| Compound | System | Method | Remark | Energy of the transition state relative to the neutral dangling bond alone and H2O in the gas [eV] |
|---|---|---|---|---|
| germanium dangling bond with two Si back-bonds and one Ge back-bond near the SiO2/Si0.75Ge0.25(001) interface, Si0.75Ge0.25 relaxed | 1.4 Å into the Si0.75Ge0.25 from interface 1, total charge 0, reaction: Ge• + H2O → Ge-OH + H | RPBE | one path at one site in one model; the released atom ends up bonded, not free; more than one step, with one saddle converged; not checked against measurements | 2.29 |